Computed values

Task: estimate the rev-vdW-DF2 result for an ordered monolayer of the sulfonic acid C10H5F17O3S (R-SO3H → RSO3* + H*, R = 1H,1H,2H,2H-perfluorodecyl, H* on a surface anion) on adsorbate-free α-Al2O3(1-102) (coverage 2.74 molecules nm⁻², 2 per surface cell) (remark: this kind of calculation missed its lab check; such tilts were far too large).
Answer: average tilt of the tails away from the perpendicular to the surface 44.5 degrees